Calculated properties

Compound	System	Functional	Remark	Result
Ru(0001)-(2×2) with 0.25 ML of O in hcp sites	Al atom (bonded to 2 H and N, and to O of the surface) of intact adsorbed AlH3(NMe3), coverage 0.99 per nm²	r²SCAN+rVV10	at best metastable, as a reacted form is lower	aluminum–hydrogen bond length 1.60 Å; aluminum–nitrogen bond length 2.14 Å; distance from adsorbate Al to the bonded surface O atom 1.99 Å; height relative to the topmost heavy atom of the surface before adsorption 1.5 Å
(2×1)-reconstructed Si0.5Ge0.5(100) with each dimer atom capped by a single H	Al atom (bonded to H and 3 Cl) of intact adsorbed AlCl3, coverage 0.82 per nm²	r²SCAN+rVV10	one random arrangement of the alloy	aluminum–hydrogen bond length 1.80 Å; shortest Al-Cl bond distance 2.09 Å; longest Al–Cl bond length 2.11 Å; height relative to the topmost heavy atom of the surface before adsorption 2.7 Å